Computed values

hybrid DFT (HSE06) run on ordered In0.125Al0.875N in Pm, phosphorus dopant on a nitrogen site (site 2 of 8), 1 in 16 finished: computed widest gap in the density of states around EF = 3.092 eV, computed HOMO-LUMO energy gap ΔEHL = 3.092 eV